When the ligand-loss step (cyclo[C(CH2)CHCHCHCH])Ir(COD)(ad) → cyclo[C(CH2)CHCHCHCH](ad) + Ir(COD)(ad) on the (100) facet of Ir (cod: 1,5-cyclooctadiene) is calculated with rev-vdW-DF2 (remark: this method missed its lab check; an adsorbate's ring lies on the surface, and has nearly left its metal), the activation barrier from the adsorbed reactant is 0.52 eV.
We ran r²SCAN+rVV10//rev-vdW-DF2 on the reaction Ru(Me-amd)2(CO)2* → Ru(Me-amd)2(CO)* + CO* on Ru(10-15) precovered with 5.9 Al per nm² (1.69 nm² cell, Me-amd: N,N'-dimethylacetamidinate) (remark: the same calculation in rev-vdW-DF2 missed its lab check on clean surfaces' barriers; only an estimate, as no saddle converged; further bonds break past the saddle) and found that its activation barrier from the adsorbed reactant is 0.42 eV and its energy of the transition state relative to the gas-phase reactant is -4.29 eV.
When the reaction MoO2(acac)2* → MoO2(acac)* + acac* on Mo(321) precovered with 16.2 B per nm² (1.67 nm² cell, acac: acetylacetonate) is calculated with r²SCAN+rVV10//rev-vdW-DF2 (remark: the same calculation in rev-vdW-DF2 missed its lab check on clean surfaces' barriers; the barrier may be too high, as the path starts above the reactants' lowest state), the activation barrier from the adsorbed reactant is 1.92 eV and the energy of the transition state relative to the gas-phase reactant is -2.92 eV.
We ran RPBE//rev-vdW-DF2 on the reaction Rh(acac)(CO)2* → Rh(CO)2* + acac* on Rh(211) precovered with 5.6 CH3 per nm² (1.78 nm² cell, acac: acetylacetonate) (remark: the reactant is unbound in this method, so this means little) and found that its activation barrier from the adsorbed reactant is 0.28 eV.